Calculated properties

compound & symmetry & system & functional & remark & result \\
\hline
Li$_{2}$PdIn & F$\bar{4}$3m, #216 & - & PBEsol & - & bulk modulus 68 GPa \\
WRu$_{2}$Ni$_{3}$Al$_{4}$ & P4mm, #99 & +2% uniaxial deformation along [110] & PBEsol & - & density of states within about 0.2 eV of the Fermi level 0.625 states/eV per atom; uniaxial stress, positive in tension 4.975 GPa \\
Mo2Ni & I4/mcm & +1.6% biaxial strain in the (001) plane, other dimensions held & PBEsol & - & density of states within about 0.2 eV of the Fermi level 1.085 states/eV per atom; energy relative to the unstrained cell 12.65 meV/atom; mean in-plane stress, positive in tension 9.221 GPa \\
LaLuAl$_{2}$O$_{6}$ & Imm2, #44 & - & PBE0@PBE & - & calculated band gap 7.11 eV \\
ordered In$_{0.4}$Ga$_{0.6}$P & Imm2, #44 & - & mBEEF & doubtful: it includes the strain energy of another functional's geometry & formation energy -0.38 eV per atom \\
Ba$_{2}$HfO$_{4}$ & I4/mmm, #139 & (110) in-plane biaxial strain of -1% & rVV10 & - & calculated band gap 3.30 eV \\
In8GaSi & P1 & - & HSE06 & - & density of states within about 0.2 eV of the Fermi level 0.393 states/eV per atom \\
La2Si2O7 & C2/m & at 10 GPa & LC-ωPBE & - & calculated smallest direct gap 11.98 eV; median energy of the optical transitions 18.59 eV \\